First-principles data

Crystal, Symmetry, System, Method, Remark, Result
Hf6NiSi2, P-62m, -, PBEsol, -, average DOS within approximately ±0.4 eV of the Fermi level 0.856 states/eV per atom
Au6AgSn5, Pm, -, MS-B86bl, -, average DOS within approximately ±0.4 eV of the Fermi level 0.367 states/eV per atom
β-Mn-type Mo3Al2C, -, "Mn_Mo, 1 out of 12", HSE06, doubtful: the cell isn't fully relaxed, average DOS within approximately ±0.4 eV of the Fermi level 0.393 states/eV per atom; spin polarisation in the vicinity of the Fermi level 2.03 %; M_tot per cell 4.192 μ_B; maximum local spin moment 3.652 μ_B
ZrNi2Si2, I4/mmm, "Zn_Si, 1 out of 10", optB86b-vdW, -, average DOS within approximately ±0.4 eV of the Fermi level 0.642 states/eV per atom